First-principles data

ordered Sn0.25Si1.75GeC in P3m1, trigonal (ε_biax = +1.6% in the (0001) plane) was studied in GFN1-xTB (tight binding), where its density of electronic states g(E) within roughly 0.4 eV on either side of the Fermi level equals 0.066 states/eV per atom, its E_strained − E_unstrained equals 5.358 meV per atom and its average in-plane stress (tensile positive) equals 3.130 GPa.
Within DFT-PBE, Sn3Ge2Pb9 in R3m, rhombohedral is found to have a density of electronic states g(E) within roughly 0.4 eV on either side of the Fermi level of 0.302 states/eV per atom.
La4Mn3FeSi4 in Pmm2, orthorhombic ((001)-plane biaxial strain: +3%, cell clamped out of plane) was studied in WC (remark: doubtful), where its density of electronic states g(E) within roughly 0.4 eV on either side of the Fermi level equals 0.935 states/eV per atom, its electron spin polarization in an energy window around EF equals -36.99 % and its maximum spin magnetic moment on a single atom equals 1.938 μ_B.
NbSSe in P-6m2, hexagonal (P-6m2 ordering, 30% unlike pairs) was studied in DFT-PBE (remark: doubtful), where its density of electronic states g(E) within roughly 0.4 eV on either side of the Fermi level equals 0.696 states/eV per atom.
Within AM05, CoCu5Sn6 in R-3 (-3% biaxial strain in the (0001) plane) is found to have a density of electronic states g(E) within roughly 0.4 eV on either side of the Fermi level of 0.407 states/eV per atom.
Within DFT-PBEsol, GaAl2As3 in Cmcm (at 6 GPa) is found to have a density of electronic states g(E) within roughly 0.4 eV on either side of the Fermi level of 0.379 states/eV per atom.
InAgO in P-42m, tetragonal was studied in rev-vdW-DF2, where its density of electronic states g(E) within roughly 0.4 eV on either side of the Fermi level equals 0.214 states/eV per atom.
Within DFT-PBEsol, MnFePtPd in Pmmm (on the lattice of MnFePtNi) is found to have a density of electronic states g(E) within roughly 0.4 eV on either side of the Fermi level of 0.807 states/eV per atom and a maximum spin magnetic moment on a single atom of 3.085 μ_B.
Within PBE+D3(BJ), La3In4Ge in I4/mcm, tetragonal (ε_biax = +1.5% in the (110) plane) is found to have a density of electronic states g(E) within roughly 0.4 eV on either side of the Fermi level of 0.566 states/eV per atom.
Within RPBE, TaC in P3m1 is found to have a density of electronic states g(E) within roughly 0.4 eV on either side of the Fermi level of 0.394 states/eV per atom.
ordered Sb2Se0.75Te0.25 in P3m1, trigonal (ε_biax = -2.4% in the (0001) plane) was studied in DFT-PBEsol (remark: doubtful), where its density of electronic states g(E) within roughly 0.4 eV on either side of the Fermi level equals 0.412 states/eV per atom.
Within DFT-PBEsol, MnS2 in Fd-3m, cubic is found to have a density of electronic states g(E) within roughly 0.4 eV on either side of the Fermi level of 0.395 states/eV per atom, an electron spin polarization in an energy window around EF of -9.47 % and a maximum spin magnetic moment on a single atom of 2.626 μ_B. As measured, MnS2 (Pa-3) has an ordered moment of 5 μB (for Mn, 4.2 K).
Within DFT-PBE, RbFe2S3 in Cmcm, orthorhombic (under uniaxial strain of +1.6% in the [100] direction) is found to have a density of electronic states g(E) within roughly 0.4 eV on either side of the Fermi level of 0.627 states/eV per atom, an electron spin polarization in an energy window around EF of -10.72 %, a maximum spin magnetic moment on a single atom of 0.376 μ_B, an E_strained − E_unstrained of 0.288 meV per atom and a uniaxial stress σ (positive in tension) of 0.326 GPa.
TaW3S8 in Pmm2, orthorhombic was studied in r²SCAN+D3(BJ), where its density of electronic states g(E) within roughly 0.4 eV on either side of the Fermi level equals 0.201 states/eV per atom.
ordered Co2Sb0.75As0.25 in P4mm, tetragonal (FM state) was studied in DFT (LDA), where its density of electronic states g(E) within roughly 0.4 eV on either side of the Fermi level equals 1.426 states/eV per atom, its electron spin polarization in an energy window around EF equals -34.98 % and its maximum spin magnetic moment on a single atom equals 0.997 μ_B.
Within DFT-PBEsol, TaNb2N3 in C2/m, monoclinic (at a pressure of 5 GPa) is found to have a density of electronic states g(E) within roughly 0.4 eV on either side of the Fermi level of 0.405 states/eV per atom.
Within DFT (r2SCAN), AuAg9In2 in Cmmm (+1.6% uniaxial strain along [100]) is found to have a density of electronic states g(E) within roughly 0.4 eV on either side of the Fermi level of 0.282 states/eV per atom and a uniaxial stress σ (positive in tension) of 1.499 GPa.
TiCrAlC in P3m1, trigonal (+3% strain along the [0001] axis, no transverse cell relaxation) was studied in DFT-PBEsol, where its density of electronic states g(E) within roughly 0.4 eV on either side of the Fermi level equals 0.641 states/eV per atom, its E_strained − E_unstrained equals 10.09 meV per atom and its uniaxial stress σ (positive in tension) equals 8.749 GPa.
WRu3O8 in Pmmm (+0.5% biaxial strain in the (001) plane) was studied in DFT (r2SCAN), where its density of electronic states g(E) within roughly 0.4 eV on either side of the Fermi level equals 0.671 states/eV per atom, its E_strained − E_unstrained equals 0.968 meV per atom and its average in-plane stress (tensile positive) equals 3.251 GPa.
Within TPSS, InBN2 in R32, rhombohedral is found to have a density of electronic states g(E) within roughly 0.4 eV on either side of the Fermi level of 0.127 states/eV per atom.
ordered Zr0.5Ti0.5GeSe4 in Immm, orthorhombic was studied in DFT (LDA), where its density of electronic states g(E) within roughly 0.4 eV on either side of the Fermi level equals 0.473 states/eV per atom.
Na2W3O9 in P-3m1 was studied in DFT-PBE, where its density of electronic states g(E) within roughly 0.4 eV on either side of the Fermi level equals 0.164 states/eV per atom.
Within PBE+D3(BJ), Sn5CdO6 in Pmm2 (+1% biaxial strain in the (001) plane, other dimensions held) (remark: doubtful) is found to have a density of electronic states g(E) within roughly 0.4 eV on either side of the Fermi level of 0.121 states/eV per atom.
Within DFT-PBEsol, Fe6Co5Ni in Cmmm, orthorhombic (ε_biax = +0.5% in the (001) plane) is found to have a density of electronic states g(E) within roughly 0.4 eV on either side of the Fermi level of 0.947 states/eV per atom, an electron spin polarization in an energy window around EF of -66.04 %, a maximum spin magnetic moment on a single atom of 2.712 μ_B, an E_strained − E_unstrained of 0.302 meV per atom and an average in-plane stress (tensile positive) of 0.853 GPa.
W2TiReS8 in P3m1 (+2% uniaxial strain along [11-20], other dimensions held) was studied in DFT-PBEsol (remark: doubtful), where its density of electronic states g(E) within roughly 0.4 eV on either side of the Fermi level equals 0.292 states/eV per atom, its electron spin polarization in an energy window around EF equals 10.38 % and its maximum spin magnetic moment on a single atom equals 0.303 μ_B.
Hf4Ti2CN5 in P-3m1 was studied in DFT (r2SCAN), where its density of electronic states g(E) within roughly 0.4 eV on either side of the Fermi level equals 0.274 states/eV per atom.
Within DFT (r2SCAN), SnCd2Zn3O6 in P3m1, trigonal is found to have a density of electronic states g(E) within roughly 0.4 eV on either side of the Fermi level of 0.066 states/eV per atom.
MnCoNi2 in Pmmm, orthorhombic (under uniaxial strain of -1% in the [001] direction) was studied in PW91, where its density of electronic states g(E) within roughly 0.4 eV on either side of the Fermi level equals 1.191 states/eV per atom and its maximum spin magnetic moment on a single atom equals 2.845 μ_B.
GaB7N4Sb4 in Pmm2 was studied in rev-vdW-DF2, where its density of electronic states g(E) within roughly 0.4 eV on either side of the Fermi level equals 0.282 states/eV per atom.
RuCo4Si10 in R-3m, rhombohedral was studied in DFT (LDA), where its density of electronic states g(E) within roughly 0.4 eV on either side of the Fermi level equals 0.376 states/eV per atom.
Within DFT-PBE, Be5Fe2Al4 in C2/m, monoclinic ((001)-plane biaxial strain: -3.6%, cell clamped out of plane) is found to have a density of electronic states g(E) within roughly 0.4 eV on either side of the Fermi level of 0.361 states/eV per atom and an average in-plane stress (tensile positive) of -14.55 GPa.
Within DFT-PBEsol, VW4Si10 in I4/mmm, tetragonal (ε_biax = +2% in the (100) plane) is found to have a density of electronic states g(E) within roughly 0.4 eV on either side of the Fermi level of 0.220 states/eV per atom.